First-principles data

r2SCAN on r2SCAN+rVV10 geometries gives a free-standing (-101) film of 8 cation layers cut from monoclinic (P21/c) Hf0.5Zr0.5O2 (Hf and Zr in alternate planes, with 3 × (O replaced by NH) on each face per 35 Å² cell) (remark: not checked against measurements; sensitive to the arrangement of H) a magnitude of the difference between its faces' vacuum levels of 0.01 eV.
PBEsol on r2SCAN+rVV10 geometries gives a free-standing ZrO2 slab (parent phase: non-polar orthorhombic Pbcn, orientation: (101), cation layers: 8) (planes indexed using lattice constants 5.0, 5.6, 5.2 Å, after adsorption of 2 H2O on each face of the 41 Å² cell) (remark: not checked against measurements; the Pbcn crystal isn't quite a minimum; it may have no barrier to the lower form; sensitive to the arrangement of H; only metastable) a magnitude of the difference between its faces' vacuum levels of 0.00 eV.
PBEsol on r2SCAN+rVV10 geometries predicts that an m-HfO2 (001) slab in vacuum (P21/c, 6 cation layers) (with 2 adsorbed HF per face in a 26 Å² surface unit cell) (remark: not checked against measurements; sensitive to the arrangement of H) has a magnitude of the difference between its faces' vacuum levels of 0.55 eV.
PBEsol on r2SCAN+rVV10 geometries predicts that an unsupported 6-cation-layer slab model of the brookite TiO2 (100) surface (indices for (a, b, c) = (9.2, 5.4, 5.1) Å, substitutional NH on O sites, 1 per 28 Å² on each side) (remark: not checked against measurements; sensitive to the arrangement of H) has a magnitude of the difference between its faces' vacuum levels of 0.01 eV.